First-principles data

1. non-crystalline C-B-N (26 at.% B and 9 at.% N, balance C, 2.812 g/cm3): r2SCAN+rVV10 (remark: a learned potential made the glass; this method failed its lab check; its conductivities tend to be low) Allen-Feldman thermal conductivity (100 K) 0.459 W/(m K), Allen-Feldman thermal conductivity (150 K) 0.884 W/(m K), Allen-Feldman thermal conductivity (200 K) 1.32 W/(m K), Allen-Feldman thermal conductivity (250 K) 1.72 W/(m K), Allen-Feldman thermal conductivity (400 K) 2.55 W/(m K), Allen-Feldman thermal conductivity (500 K) 2.87 W/(m K)
2. non-crystalline Se-S-P (13 at.% S and 10 at.% P, balance Se): r2SCAN+rVV10 (remark: a learned potential made the glass; this method failed its lab check; its conductivities tend to be low) Allen-Feldman thermal conductivity (600 K) 0.126 W/(m K)
3. non-crystalline aluminum silicon oxide (Si/(Al+Si) = 0.27): r2SCAN+rVV10 (remark: a learned potential made the glass; this method failed its lab check; its conductivities tend to be low) Allen-Feldman thermal conductivity (100 K) 0.491 W/(m K), Allen-Feldman thermal conductivity (150 K) 0.760 W/(m K), Allen-Feldman thermal conductivity (200 K) 0.966 W/(m K), Allen-Feldman thermal conductivity (250 K) 1.12 W/(m K), Allen-Feldman thermal conductivity (400 K) 1.38 W/(m K), Allen-Feldman thermal conductivity (500 K) 1.46 W/(m K)
4. amorphous Si69Ba31 oxynitride with 50% N: r2SCAN+rVV10 (remark: a learned potential made the glass; this method failed its lab check; its conductivities tend to be low) Allen-Feldman thermal conductivity (100 K) 0.301 W/(m K), Allen-Feldman thermal conductivity (150 K) 0.421 W/(m K), Allen-Feldman thermal conductivity (200 K) 0.509 W/(m K), Allen-Feldman thermal conductivity (250 K) 0.574 W/(m K), Allen-Feldman thermal conductivity (400 K) 0.690 W/(m K), Allen-Feldman thermal conductivity (500 K) 0.731 W/(m K)
5. non-crystalline tantalum silicon aluminum oxide (Si/(Ta+Si+Al) = 0.23, Al/(Ta+Si+Al) = 0.08): r2SCAN+rVV10 (remark: a learned potential made the glass; this method failed its lab check; its conductivities tend to be low) Allen-Feldman thermal conductivity (100 K) 0.324 W/(m K), Allen-Feldman thermal conductivity (150 K) 0.431 W/(m K), Allen-Feldman thermal conductivity (200 K) 0.507 W/(m K), Allen-Feldman thermal conductivity (250 K) 0.564 W/(m K), Allen-Feldman thermal conductivity (400 K) 0.668 W/(m K), Allen-Feldman thermal conductivity (500 K) 0.706 W/(m K)
6. amorphous In74Si26 oxide: r2SCAN+rVV10 (remark: a learned potential made the glass; this method failed its lab check; its conductivities tend to be low) Allen-Feldman thermal conductivity (100 K) 0.396 W/(m K), Allen-Feldman thermal conductivity (150 K) 0.512 W/(m K), Allen-Feldman thermal conductivity (200 K) 0.589 W/(m K), Allen-Feldman thermal conductivity (250 K) 0.642 W/(m K), Allen-Feldman thermal conductivity (400 K) 0.725 W/(m K), Allen-Feldman thermal conductivity (500 K) 0.751 W/(m K)
7. non-crystalline aluminum hafnium niobium oxide (Hf/(Al+Hf+Nb) = 0.31, Nb/(Al+Hf+Nb) = 0.29): r2SCAN+rVV10 (remark: a learned potential made the glass; this method failed its lab check; its conductivities tend to be low) Allen-Feldman thermal conductivity (600 K) 1.06 W/(m K)
8. non-crystalline tantalum barium titanium germanium oxide (Ba/(Ta+Ba+Ti+Ge) = 0.19, Ti/(Ta+Ba+Ti+Ge) = 0.17, Ge/(Ta+Ba+Ti+Ge) = 0.12): r2SCAN+rVV10 (remark: a learned potential made the glass; this method failed its lab check; its conductivities tend to be low) Allen-Feldman thermal conductivity (600 K) 0.707 W/(m K)
9. non-crystalline IZO (Zn:In = 78:22): r2SCAN+rVV10 (remark: a learned potential made the glass; this method failed its lab check; its conductivities tend to be low) Allen-Feldman thermal conductivity (100 K) 0.459 W/(m K), Allen-Feldman thermal conductivity (150 K) 0.583 W/(m K), Allen-Feldman thermal conductivity (200 K) 0.665 W/(m K), Allen-Feldman thermal conductivity (250 K) 0.719 W/(m K), Allen-Feldman thermal conductivity (400 K) 0.799 W/(m K), Allen-Feldman thermal conductivity (500 K) 0.821 W/(m K)
10. amorphous Ge24Se60S16: r2SCAN+rVV10 (remark: a learned potential made the glass; this method failed its lab check; its conductivities tend to be low) Allen-Feldman thermal conductivity (600 K) 0.134 W/(m K)
11. non-crystalline S-Se-Ge-Si (33 at.% Se, 25 at.% Ge and 8 at.% Si, balance S): r2SCAN+rVV10 (remark: a learned potential made the glass; this method failed its lab check; its conductivities tend to be low) Allen-Feldman thermal conductivity (100 K) 0.147 W/(m K), Allen-Feldman thermal conductivity (150 K) 0.160 W/(m K), Allen-Feldman thermal conductivity (200 K) 0.166 W/(m K), Allen-Feldman thermal conductivity (250 K) 0.170 W/(m K), Allen-Feldman thermal conductivity (400 K) 0.175 W/(m K), Allen-Feldman thermal conductivity (500 K) 0.176 W/(m K)
12. non-crystalline aluminum zirconium hafnium oxide (Zr/(Al+Zr+Hf) = 0.27, Hf/(Al+Zr+Hf) = 0.1): r2SCAN+rVV10 (remark: a learned potential made the glass; this method failed its lab check; its conductivities tend to be low) Allen-Feldman thermal conductivity (100 K) 0.448 W/(m K), Allen-Feldman thermal conductivity (150 K) 0.690 W/(m K), Allen-Feldman thermal conductivity (200 K) 0.879 W/(m K), Allen-Feldman thermal conductivity (250 K) 1.02 W/(m K), Allen-Feldman thermal conductivity (400 K) 1.26 W/(m K), Allen-Feldman thermal conductivity (500 K) 1.33 W/(m K)
13. non-crystalline Si0.535C0.296N0.169:H (29 at.% H, 2.510 g/cm3): r2SCAN+rVV10 (remark: a learned potential made the glass; this method failed its lab check; its conductivities tend to be low) Allen-Feldman thermal conductivity (600 K) 1.27 W/(m K)
14. non-crystalline Se-As-S (33 at.% As and 14 at.% S, balance Se): r2SCAN+rVV10 (remark: a learned potential made the glass; this method failed its lab check; its conductivities tend to be low) Allen-Feldman thermal conductivity (100 K) 0.136 W/(m K), Allen-Feldman thermal conductivity (150 K) 0.144 W/(m K), Allen-Feldman thermal conductivity (200 K) 0.147 W/(m K), Allen-Feldman thermal conductivity (250 K) 0.149 W/(m K), Allen-Feldman thermal conductivity (400 K) 0.151 W/(m K), Allen-Feldman thermal conductivity (500 K) 0.152 W/(m K)
15. non-crystalline niobium titanium aluminum silicon oxide (Ti/(Nb+Ti+Al+Si) = 0.2, Al/(Nb+Ti+Al+Si) = 0.11, Si/(Nb+Ti+Al+Si) = 0.07): r2SCAN+rVV10 (remark: a learned potential made the glass; this method failed its lab check; its conductivities tend to be low) Allen-Feldman thermal conductivity (100 K) 0.433 W/(m K), Allen-Feldman thermal conductivity (150 K) 0.602 W/(m K), Allen-Feldman thermal conductivity (200 K) 0.723 W/(m K), Allen-Feldman thermal conductivity (250 K) 0.812 W/(m K), Allen-Feldman thermal conductivity (400 K) 0.965 W/(m K), Allen-Feldman thermal conductivity (500 K) 1.02 W/(m K)
16. non-crystalline hafnium silicon aluminum yttrium oxide (Si/(Hf+Si+Al+Y) = 0.25, Al/(Hf+Si+Al+Y) = 0.22, Y/(Hf+Si+Al+Y) = 0.22): r2SCAN+rVV10 (remark: a learned potential made the glass; this method failed its lab check; its conductivities tend to be low) Allen-Feldman thermal conductivity (100 K) 0.381 W/(m K), Allen-Feldman thermal conductivity (150 K) 0.531 W/(m K), Allen-Feldman thermal conductivity (200 K) 0.643 W/(m K), Allen-Feldman thermal conductivity (250 K) 0.724 W/(m K), Allen-Feldman thermal conductivity (400 K) 0.859 W/(m K), Allen-Feldman thermal conductivity (500 K) 0.903 W/(m K)
17. non-crystalline Se-Te-As (27 at.% Te and 5 at.% As, balance Se): r2SCAN+rVV10 (remark: a learned potential made the glass; this method failed its lab check; its conductivities tend to be low) Allen-Feldman thermal conductivity (600 K) 0.136 W/(m K)
18. non-crystalline indium zinc hafnium oxide (Zn/(In+Zn+Hf) = 0.34, Hf/(In+Zn+Hf) = 0.28): r2SCAN+rVV10 (remark: a learned potential made the glass; this method failed its lab check; its conductivities tend to be low) Allen-Feldman thermal conductivity (600 K) 0.912 W/(m K)
19. non-crystalline tin indium zirconium oxide (In/(Sn+In+Zr) = 0.27, Zr/(Sn+In+Zr) = 0.27): r2SCAN+rVV10 (remark: a learned potential made the glass; this method failed its lab check; its conductivities tend to be low) Allen-Feldman thermal conductivity (100 K) 0.445 W/(m K), Allen-Feldman thermal conductivity (150 K) 0.608 W/(m K), Allen-Feldman thermal conductivity (200 K) 0.723 W/(m K), Allen-Feldman thermal conductivity (250 K) 0.804 W/(m K), Allen-Feldman thermal conductivity (400 K) 0.930 W/(m K), Allen-Feldman thermal conductivity (500 K) 0.968 W/(m K)
20. non-crystalline Se-Sb-Ge (45 at.% Sb and 6 at.% Ge, balance Se): r2SCAN+rVV10 (remark: a learned potential made the glass; this method failed its lab check; its conductivities tend to be low) Allen-Feldman thermal conductivity (600 K) 0.160 W/(m K)
21. non-crystalline HfON (37.4 at.% Hf, 38.2 at.% O and 24.4 at.% N): r2SCAN+rVV10 (remark: a learned potential made the glass; this method failed its lab check; its conductivities tend to be low) Allen-Feldman thermal conductivity (100 K) 0.414 W/(m K), Allen-Feldman thermal conductivity (150 K) 0.564 W/(m K), Allen-Feldman thermal conductivity (200 K) 0.681 W/(m K), Allen-Feldman thermal conductivity (250 K) 0.768 W/(m K), Allen-Feldman thermal conductivity (400 K) 0.912 W/(m K), Allen-Feldman thermal conductivity (500 K) 0.957 W/(m K)
22. amorphous Si73H27 at 2.288 g/cm³: r2SCAN+rVV10 (remark: a learned potential made the glass; this method failed its lab check; its conductivities tend to be low) Allen-Feldman thermal conductivity (600 K) 0.661 W/(m K)
23. amorphous La90Al10 oxide: r2SCAN+rVV10 (remark: a learned potential made the glass; this method failed its lab check; its conductivities tend to be low) Allen-Feldman thermal conductivity (100 K) 0.431 W/(m K), Allen-Feldman thermal conductivity (150 K) 0.556 W/(m K), Allen-Feldman thermal conductivity (200 K) 0.632 W/(m K), Allen-Feldman thermal conductivity (250 K) 0.680 W/(m K), Allen-Feldman thermal conductivity (400 K) 0.747 W/(m K), Allen-Feldman thermal conductivity (500 K) 0.765 W/(m K)
24. non-crystalline tantalum silicon lanthanum oxide (Ta0.79Si0.12La0.09O2.35): r2SCAN+rVV10 (remark: a learned potential made the glass; this method failed its lab check; its conductivities tend to be low) Allen-Feldman thermal conductivity (600 K) 0.770 W/(m K)